{"formula": "AgNaCdSiS4", "sg": "I-4", "xc": "AK13", "theoretical smallest direct gap [eV]": 3.216}
{"formula": "Sr4Sb2O", "sg": "I4mm", "case": "-1% uniaxial strain along [001]", "xc": "SevenNet-0+D3(BJ) (machine-learned potential)", "remark": "doubtful", "energy relative to the unstrained cell [meV/atom]": 0.564, "uniaxial stress, positive in tension [GPa]": -0.610}
{"formula": "Al4SnAs2Se", "sg": "No. 121", "xc": "PBEsol", "elastic constant C33 [GPa]": 88.12, "elastic constant C44 [GPa]": 39.38, "highest zone-centre vibration of the computed cell [cm⁻¹]": 357.9, "Poisson's ratio (Hill average)": 0.280, "longitudinal speed of sound in a polycrystal [km/s]": 5.143, "transverse speed of sound in a polycrystal [km/s]": 2.843}
{"formula": "Co3PdMn4", "sg": "No. 229", "case": "on the lattice of Co3NiMn4", "xc": "LDA", "magnetic moment [μB per atom]": 2.05}
{"formula": "TaTiSi2P2", "sg": "P4mm", "xc": "PET-OMAD-S (machine-learned potential)", "shear modulus (Hill average) [GPa]": 108.0, "Young's modulus (Hill average) [GPa]": 263.6, "elastic constant C11 [GPa]": 278.2, "elastic constant C12 [GPa]": 107.5, "elastic constant C13 [GPa]": 78.63, "elastic constant C33 [GPa]": 329.4}
{"formula": "Al2In2AsSb3", "sg": "No. 5", "xc": "HSE06", "electron effective mass [electron masses]": 0.07}
{"formula": "BaLa2O4", "sg": "No. 63", "xc": "PET-MAD-S 1.6 (machine-learned potential)", "mean lattice thermal conductivity at 300 K [W/(m K)]": 3.684, "mean lattice thermal conductivity at 300 K with a single isotope of each element [W/(m K)]": 3.689}
{"formula": "Hg2GeSiSb4", "sg": "No. 82", "xc": "PBEsol", "lowest optical phonon at the zone centre (negative if imaginary) [cm⁻¹]": 20.89}
{"formula": "BaScAuTe3", "sg": "No. 63", "xc": "MACE-MPA-0 (machine-learned potential)", "volume [Å³ per atom]": 30.6}
{"formula": "Ni2AuAg", "sg": "No. 225", "xc": "GAM", "remark": "without LO-TO splitting", "highest zone-center phonon [cm⁻¹]": 213}
{"formula": "Pd2AuAl", "sg": "No. 123", "xc": "LAK", "theoretical band gap [eV]": 0.00}
{"formula": "V3Ta5", "sg": "No. 123", "xc": "PBEsol", "lowest optical phonon at the zone centre (negative if imaginary) [cm⁻¹]": 36.73, "resistivity from phonons at 300 K (in the basal plane) [μΩ cm]": 21.72, "resistivity from phonons at 300 K (along c) [μΩ cm]": 32.76, "electron-phonon coupling constant λ": 1.126, "electrons' mean free path at 300 K [nm]": 2.058}
{"formula": "Sc2CdO4", "sg": "R3m", "xc": "HSE06", "density [g/cm³]": 4.722, "mean distance to the nearest neighbour [Å]": 2.093, "lattice constant a [Å]": 3.435, "lattice constant c [Å]": 27.49, "mean distance from the Cd site to its 4 nearest neighbours [Å]": 2.181}
{"formula": "TiSiC2", "sg": "No. 115", "xc": "N12-SX", "theoretical band gap [eV]": 1.75}
{"formula": "AlWN3", "sg": "Ama2", "xc": "PET-OMAD-S (machine-learned potential)", "lowest optical phonon at the zone centre (negative if imaginary) [cm⁻¹]": 54.79}
{"formula": "CaMgYZn", "sg": "No. 99", "xc": "PBEsol", "resistivity times mean free path, ρλ (in the basal plane) [10⁻¹⁶ Ω m²]": 16.89, "resistivity times mean free path, ρλ (along c) [10⁻¹⁶ Ω m²]": 17.63, "Poisson's ratio (Hill average)": 0.260, "longitudinal speed of sound in a polycrystal [km/s]": 4.401, "transverse speed of sound in a polycrystal [km/s]": 2.507, "elastic Debye temperature [K]": 281.7}
{"formula": "TiVI6", "sg": "No. 162", "xc": "rVV10", "remark": "not the ground state", "density of states within about 0.2 eV of the Fermi level [states/eV per atom]": 0.531, "spin polarisation near the Fermi level [%]": 57.74, "shear modulus (Hill average) [GPa]": 8.26, "Young's modulus (Hill average) [GPa]": 21.05, "elastic constant C11 [GPa]": 29.07, "elastic constant C12 [GPa]": 8.59}
{"formula": "ZnGa2STe2Se", "sg": "P1", "case": "-0.8% biaxial strain in the (100) plane", "xc": "PBEsol", "remark": "doubtful", "mean electronic relative permittivity": 9.259, "long-wavelength refractive index (mean over directions)": 3.043}
{"formula": "CaMgW2O8", "sg": "No. 82", "xc": "PBEsol", "theoretical band gap [eV]": 3.45}
{"formula": "TiMoGe", "sg": "No. 139", "xc": "r2SCAN+SOC", "density of states within about 0.2 eV of the Fermi level [states/eV per atom]": 0.618}
{"formula": "Ti2VAl2", "sg": "No. 38", "xc": "optB88-vdW", "density of states within about 0.2 eV of the Fermi level [states/eV per atom]": 0.911}
{"formula": "BeCd3Te4", "sg": "No. 156", "xc": "PBEsol", "remark": "without LO-TO splitting", "highest zone-center phonon [cm⁻¹]": 452}
{"formula": "TiNbMoAl", "sg": "P4mm", "xc": "AM05", "density of states within about 0.2 eV of the Fermi level [states/eV per atom]": 0.487, "mean Fermi velocity [10⁵ m/s]": 3.004}
{"formula": "BaCu2AlS4", "sg": "I-42m", "xc": "PBEsol", "bulk modulus [GPa]": 67}